the gas-phase protolysis W(OH)Cl5 + H2O → W(OH)2Cl4 + HCl was studied in ωB97X-D3(BJ), where its W-Cl distance (reacting bond in the first reactant) equals 2.27 Å, its W-Cl Mayer bond order (reacting bond in the first reactant) equals 1.16, its Hirshfeld charge on the W in the first reactant equals 0.63 e, its H-O distance (reacting bond in the second reactant) equals 0.96 Å and its H-O Mayer bond order (reacting bond in the second reactant) equals 1.00.